r2SCAN+rVV10//rev-vdW-DF2 run on surface step SiH4* + Cl* → SiH3* + HCl* on the Si-terminated NiSi2(111) surface carrying 9.5 preadsorbed Cl per nm², A = 1.15 nm² (remark: the same calculation in rev-vdW-DF2 missed its lab check on clean surfaces' barriers; the barrier may be too high, as the path starts above the reactants' lowest state; the surface itself rearranges; the layer rearranges into a higher form than its reference, and a lower one may exist; the clean surface's value is doubtful; it binds differently on the clean surface) finished: energy of the transition state less that on the clean surface, both relative to the gas = 2.97 eV
r2SCAN + T-matrix and Boltzmann transport run on zinc-blende InP [F-43m], K on In's site, charge -2, K relaxed off the site, no free-carrier scattering, 1e20 defects/cm³ (remark: this method missed its lab check on dopants that give free carriers) finished: mean phonon-defect scattering rate from the mass change alone (0.5 THz) = 0.022 ns⁻¹, mean phonon-defect scattering rate from the mass change alone (1 THz) = 0.40 ns⁻¹, mean phonon-defect scattering rate from the mass change alone (1.5 THz) = 2.8 ns⁻¹, mean phonon-defect scattering rate from the mass change alone (2 THz) = 15 ns⁻¹, mean phonon-defect scattering rate from the mass change alone (3 THz) = 76 ns⁻¹